DFT results

[DFT-PBEsol] PbCl2-type CaF₂, (010) surface, d_slab = 7.3 Å: calculated band gap = 6.98 eV; vs measured: bulk CaF2 (Fm-3m): band gap 12.0 eV (approximate value)
[DFT-PBEsol] δ-HfN, neutral vacant N site, simulation box of 32 atoms: density of states N(E) averaged over approximately EF ± 0.4 eV = 0.322 states/eV per atom